Computed values

We ran optB88-vdW//rev-vdW-DF2 on Mo(N(CH3)2)4* → Mo(CH3NCH2)(N(CH3)2)3* + H* on Si-precovered Mo(110) (11.4 Si/nm²) (simulation cell of 1.75 nm² in the surface plane) (remark: the same calculation in rev-vdW-DF2 missed its lab check on clean surfaces' barriers; includes a transfer of charge that depends on the cell, and is probably overstated) and found that its activation energy (Ea) relative to the adsorbed reactant state is 0.56 eV.

We ran r2SCAN on an In atom (bonded to 5 O; 2.52 Å from the defect) at an O vacancy holding two H (charge 0; as two H on metals; the missing O was bonded to 1 In and 3 Zn; nearest metals Zn at 1.9 Å, In at 2.0 Å, Zn at 2.1 Å, Zn at 2.9 Å and Zn at 3.1 Å) in a-InGaZnO4 at a low density of 4.75 g/cm³ (remark: such values missed their lab check, which had only other elements; a learned potential made the glass) and found that its C_Q(¹¹⁵In) is -95 MHz and its EFG asymmetry parameter η is 0.71.

We ran PBEsol on Ti at the (11-23)[1-100] symmetric tilt grain boundary in hcp Ru (one solute atom per 0.83 nm²) (remark: only its sign in r2SCAN was checked against measurements) and found that its change in Griffith work of interfacial separation per solute atom (Rice-Wang, negative if embrittling), solute at the energetically preferred site on either fracture surface is -0.05 eV.

When the removal of one surface atom as Ru(g) on S-covered RuAl(110) at a coverage of 16.0 S atoms/nm², starting from the clean surface (lateral cell area of 1.00 nm²) is calculated with rev-vdW-DF2//r2SCAN+rVV10 (remark: not checked against measurements; a rebuilt layer, which a real surface needn't reach; an upper bound; its electronic state is in doubt; r2SCAN+rVV10's magnetism here may be an artefact), the lowest removal energy found among the sites, with any ligands supplied by the surface is 7.84 eV.

We ran transition-state theory on HSE06-D3(BJ)//r2SCAN+rVV10 on the reaction [C4H9O3P]H* + MoO2Cl2 → [C4H9O3P]MoO2Cl* + HCl at a full inhibitor layer of butylphosphonic acid (bound by BuPO3H2 + OH* → PC4H10O3* + H2O; 3.4 per nm²), less one molecule per cell, on a-MoO3 with 4.1 OH/nm² (Mo native oxide model) (1.46 nm² periodic slab, gas held at 10 Pa) (remark: not checked against measurements; a structure isn't fully relaxed; from a constrained structure, not a true saddle; one patch of a glass that a learned potential made; the reference layer relaxed to a lower form; with estimated vibrations) and found that its log10[k(400 °C)/s⁻¹] for the adsorbed precursor state reacting is 7.6.

We ran HSE06 on r2SCAN+rVV10 geometries on polar Pca2₁ Hf0.5Zr0.5O2 containing Nd on 12.5% of cation sites together with compensating O-site vacancies on 3.12% of O sites (zero stress, one Hf14Zr14Nd4O62 SQS supercell, best unconstrained minimum-energy path found for switching 32 f.u.) (remark: not checked against measurements) and found that its energy barrier to polarisation reversal, ΔEb is 66.9 meV per formula unit.

We ran rev-vdW-DF2//r2SCAN+rVV10 on H-saturated Si(110) (one H bonded to each top Si atom) after 2.4 HCl per nm² have been adsorbed (lateral cell area of 1.25 nm²) (remark: a rebuilt layer, which a real surface needn't reach; r2SCAN+rVV10 missed its lab check on level shifts) and found that its ΔE_vac vs. the unmodified surface (referenced to the potential deep in the slab) is 0.32 eV.

When an Os substitutional in diamond (carbon) (minimum-energy configuration at every charge state) is calculated with HSE06, the acceptor ionization energy (0/−) is 5.09 eV, the dε(0/-1)/dP, referenced to the VBM is 4 meV/GPa and the pressure coefficient of EC − ε(0/-1) is 1 meV/GPa.